Ca2Al2O5 (space group Ima2), Na substituting for Ca, 1 in 8 by hybrid DFT (HSE06) (remark: doubtful: it includes the strain energy of another functional's geometry) -> substitutional energy 5.15 eV
Rb2SiF6 (space group Fm-3m), (110) facet, 11.9 Å film by DFT (r2SCAN) -> electron affinity χ 0.81 eV